Computed values

Task: estimate the rev-vdW-DF2 result for the reaction CH3CH2CH2CH3* → CH3CH2CH2CH2* + H* on Co(0001) (remark: this method missed its lab check).
Answer: Ea from the adsorbed reactant 0.87 eV and TS energy vs. gas-phase reactant 0.42 eV